{"formula": "bare W(110)", "case": "HfCl4 adsorbed on a full inhibitor layer of iodoethane (bound by EtI → C2H4* + I* + ½ H2; 2.7 per nm²), less one molecule per cell,, 1.48 nm² cell", "xc": "r2SCAN+rVV10", "remark": "not checked against measurements; the inhibitors move aside, over an unknown barrier; the reference layer relaxed to a lower form", "adsorption energy for molecular (undissociated) adsorption, negative if favorable [eV]": -2.01}
{"formula": "bare Co(0001) surface", "case": "tricarbonyl(trimethylenemethane)ruthenium adsorbed on a full inhibitor layer of 3-hexyne (bound by hexyne → C6H9* + ½ H2; 3.4 per nm²), 1.47 nm² cell", "xc": "optB88-vdW//r2SCAN+rVV10", "remark": "not checked against measurements", "adsorption energy for molecular (undissociated) adsorption, negative if favorable [eV]": -0.62}
{"formula": "amorphous SiO2 surface with an OH density of 4.1 nm⁻²", "case": "HfCl4 adsorbed on a full inhibitor layer of bis(dimethylamino)dimethylsilane (bound by SiMe2(NMe2)2 + H* → SiC4H12N* + C2H7N; 2.1 per nm²), 1.45 nm² cell", "xc": "rev-vdW-DF2//r2SCAN+rVV10", "remark": "not checked against measurements; one patch of a glass that a learned potential made; the slab has a lower form", "adsorption energy for molecular (undissociated) adsorption, negative if favorable [eV]": -0.74}
{"formula": "amorphous HfO2 surface with an OH density of 6.7 nm⁻²", "case": "imidazole adsorbed, 1.19 nm² cell", "xc": "ωB97M-V//r2SCAN+rVV10", "remark": "not checked against measurements; one patch of a glass that a learned potential made", "adsorption energy for molecular (undissociated) adsorption, negative if favorable [eV]": -1.63}
{"formula": "bare Mo(110)", "case": "H2 adsorbed on a full inhibitor layer of hexafluoroacetylacetone (enol) (bound by Hhfac → C5HO2F6* + ½ H2; 2.6 per nm²), 1.54 nm² cell", "xc": "optB88-vdW//r2SCAN+rVV10", "remark": "r2SCAN+rVV10 missed its lab check on layers' densities and losses", "adsorption energy for molecular (undissociated) adsorption, negative if favorable [eV]": -0.30}
{"formula": "bare Cu(111) surface", "case": "H2O adsorbed on a full inhibitor layer of iodoethane (bound by EtI → C2H5* + I*; 2.7 per nm²), 1.48 nm² cell", "xc": "r2SCAN+rVV10", "remark": "this method missed its lab check on layers' densities and losses", "adsorption energy for molecular (undissociated) adsorption, negative if favorable [eV]": -0.17}
{"formula": "Cu2O(100) surface bearing 5.6 bridging OH groups per nm², representing the native oxide of copper", "case": "butanal adsorbed, 1.43 nm² cell", "xc": "optB88-vdW//r2SCAN+rVV10", "remark": "not checked against measurements", "adsorption energy for molecular (undissociated) adsorption, negative if favorable [eV]": -0.76}
{"formula": "amorphous Si3N4 with 4.3×10¹⁴ cm⁻² NH2 and 4.3×10¹⁴ cm⁻² NH", "case": "MoCl5 adsorbed on a full inhibitor layer of benzoic acid (bound by PhCOOH + NH2* → C7H5O2* + NH3; 4.3 per nm²), less one molecule per cell,, 1.16 nm² cell", "xc": "optB88-vdW//r2SCAN+rVV10", "remark": "not checked against measurements; one patch of a glass that a learned potential made; the slab has a lower form", "adsorption energy for molecular (undissociated) adsorption, negative if favorable [eV]": -0.85}
{"formula": "amorphous Al2O3 surface with an OH density of 7.2 nm⁻²", "case": "tetrakis(dimethylamido)hafnium adsorbed on a full inhibitor layer of aniline (bound by aniline + OH* → C6H6N* + H2O; 4.5 per nm²), 1.11 nm² cell", "xc": "HSE06-D3(BJ)//r2SCAN+rVV10", "remark": "not checked against measurements; one patch of a glass that a learned potential made; the slab has a lower form", "adsorption energy for molecular (undissociated) adsorption, negative if favorable [eV]": -0.75}
{"formula": "bare Ru(0001)", "case": "dichlorobis(cyclopentadienyl)hafnium adsorbed on a full inhibitor layer of butanethiol (bound by BuSH → C4H9S* + ½ H2; 5.7 per nm²), 1.57 nm² cell", "xc": "r2SCAN+rVV10", "remark": "not checked against measurements", "adsorption energy for molecular (undissociated) adsorption, negative if favorable [eV]": -0.57}
{"formula": "bare Si(100), with buckled dimers (p(2×2))", "case": "GeCl4 adsorbed, 1.18 nm² cell", "xc": "optB88-vdW//r2SCAN+rVV10", "remark": "not checked against measurements; a lower, reacted state exists", "adsorption energy for molecular (undissociated) adsorption, negative if favorable [eV]": -0.59}
{"formula": "TiN(111) fully covered by NH groups sitting where the next N atoms would be", "case": "MoO2Cl2 adsorbed, 0.93 nm² cell", "xc": "rev-vdW-DF2//r2SCAN+rVV10", "remark": "not checked against measurements; crowded by its periodic images; the adsorbed molecule is an ion", "adsorption energy for molecular (undissociated) adsorption, negative if favorable [eV]": -0.91}